Simulation summary

Calculations on PdPtNi2 in C2/m, no. 12 (-3% biaxial strain parallel to (001)) with PBEsol yield an average DOS within approximately ±0.2 eV of the Fermi level of 1.465 states/eV per atom, an average band velocity magnitude at E_F of 2.642 10⁵ m/s, a spin polarisation of the electronic states near the Fermi level of -62.69 %, a highest spin moment of any atom of 0.756 Bohr magnetons, a strain energy per atom of 26.28 meV per atom and an average in-plane normal stress (+ tensile, − compressive) of -11.26 GPa.
With vdW-DF-cx, we obtain for TlNi2S2 in I4/mmm, no. 139 an average DOS within approximately ±0.2 eV of the Fermi level of 0.940 states/eV per atom.